DFT-PBEsol predicts that the (10-10) face of hexagonal ThNiAl (P-62m) (d_slab = 12.0 Å) has a surface formation energy of 1.70 J/m². DFT-PBEsol gives a Ca dopant on a La site (next to 6 La and 6 Sc) in rhombohedral La2Sc (R32) (on 1 of 16 sublattice sites) a substitution energy of 0.33 eV. DFT-HSE06 predicts that a Ge dopant on a C site (3-fold site) in monoclinic CsC2N5 (C2/c) (6.25% Ge doping) (remark: doubtful: the cell isn't fully relaxed) has a theoretical widest band gap in the vicinity of the Fermi level of 3.689 eV and a theoretical ε(lowest unoccupied) − ε(highest occupied) of 3.689 eV. DFT-r2SCAN predicts that the (0 0 1) face of orthorhombic VMo2 (Cmcm) (d_slab = 13.0 Å) has a theoretical energy gap of 0.00 eV. HSEsol gives the (1 0 0) face of orthorhombic ordered Mg0.5Zn0.5Se (Pmn21) (d_slab = 4.1 Å) an ionization energy of 6.80 eV. DFT-PBEsol predicts that the (1 1 0) face of orthorhombic MnFe2Co (Pmm2) (d_slab = 5.7 Å) has a theoretical energy gap of 0.00 eV. DFT-HSE06 predicts that a neutral Ga-on-La antisite in LaAu2GaSi (P4/nmm) (40-atom cell) has a DOS near EF (about ±0.4 eV) of 0.323 states/eV per atom. DFT-PBEsol predicts that tetragonal Sr2AlO4 (I4/mmm) has an incompressibility of 122 GPa. HSE12s predicts that the (10-11) surface of Ir4Rh (R-3m) (9.3 Å film) has a DOS near EF (about ±0.2 eV) of 0.899 states/eV per atom. DFT-HSE06 predicts that a Ge dopant on an As site (next to 3 Ir and 6 Zr) in trigonal ZrIrAs (P31m) (on 1 of 9 sublattice sites) (remark: doubtful: the average over energy may be far from the value at the Fermi level itself, and can even change the other way) has a DOS near EF (about ±0.4 eV) of 0.444 states/eV per atom. EV93 predicts that a Ta dopant on a Zr site in tetragonal CaZr2Pd9 (P4/mmm) (on 1 of 4 sublattice sites) has a DOS near EF (about ±0.4 eV) of 0.295 states/eV per atom. mBJ gives a Ge dopant on a N site (3-fold site) in monoclinic Si2CN4 (Pc) (on 1 of 16 sublattice sites) a net spin magnetization integrated over the cell of 1 μ_B and a largest on-site spin moment of 0.474 μ_B. DFT-HSE06 predicts that the (0 1 0) face of monoclinic MgAuBiTe3 (P21/m) (d_slab = 8.8 Å) has an ionization energy of 5.59 eV. DFT-HSE06 gives the (0 0 1) face of orthorhombic Sr2SiO4 (Fddd) (d_slab = 6.4 Å) an ionization energy of 6.77 eV. r2SCAN+rVV10 gives Rb2LiCrI6 (P-3m1) (remark: doubtful) a CBM effective mass of 1.14 m_e. DFT-PBEsol predicts that a neutral Fe vacancy in CdFe2O4 (I41/amd) (28-atom cell, from the pure elements) (remark: doubtful: the cells may be in different spin or electronic states, so their differences needn't come from the stated change) has a formation enthalpy of 1.87 eV.